Computed values

crystal, theory, remark, migration barrier of the pair of substitutional Cl and a vacancy on Ru sites [eV], migration barrier of the Cl interstitial or interstitialcy [eV]
Cl diffusion in bulk hcp Ru, r²SCAN, this method missed its lab check, 2.97, 0.89